intermetallic Ti2Pt3 (space group C2/m, No. 12)
functional: DFT-HSE06
theoretical band gap: 0.00 eV

tungsten vanadium molybdenum carbide (W2VMoC4) (space group R3m, No. 160), in the unit cell of Ti2VMoC4
functional: DFT-PBEsol
theoretical band gap: 0.00 eV

ordered ScSe0.5S0.5 (space group P63/mmc, No. 194)
functional: DFT (LDA)
theoretical band gap: 0.00 eV

BiSbV2O8 (space group P2, No. 3), under biaxial strain of +3% in the (100) plane
functional: DFT-HSE06
theoretical band gap: 3.62 eV

intermetallic Ba2Pd (space group I4/mmm, No. 139)
functional: DFT-HSE06
theoretical band gap: 0.00 eV

Bi2CaBaO4I2 (space group Amm2, No. 38), under biaxial strain of +1% in the (001) plane
functional: HSEsol
theoretical band gap: 3.69 eV

Ba2SrCdS4 (space group Cmmm)
functional: GW (G0W0 from r2SCAN)
theoretical band gap: 2.64 eV

zinc beryllium selenide (ZnBeSe2) (space group I-42d, No. 122)
functional: DFT-HSE06
theoretical band gap: 3.61 eV

In2S3 (space group R-3c), +0.5% biaxial strain in the (10-10) plane
functional: DD-r2SCANH
theoretical band gap: 1.73 eV
measured: unstrained In2S3 (β, I41/amd): band gap 2.0 eV

ZnLiSBr (space group P3m1, No. 156)
functional: MN12-SX
theoretical band gap: 3.55 eV

lithium indium aluminum selenide (Li3InAl2Se6) (space group I-4, No. 82)
functional: MVS
theoretical band gap: 3.64 eV

lead germanide (PbGe) (space group Imm2, No. 44)
functional: HSE03+SOC
theoretical band gap: 0.00 eV

barium silver phosphide (BaAgP) (space group P63/mmc, No. 194)
functional: WC
remark: doubtful: the result may owe much to the strain of another method's geometry
theoretical band gap: 0.15 eV

ZnKSH (space group R-3m, No. 166)
functional: DFT-PBEsol
theoretical band gap: 2.39 eV

Rb2KAu3Bi2 (space group R-3m)
functional: HSE12s
theoretical band gap: 1.45 eV

stibnite Sb2S3 (space group Pnma)
functional: r2SCAN+D3(BJ)
theoretical band gap: 1.49 eV
measured: band gap 1.7 eV (orthorhombic, 300 K)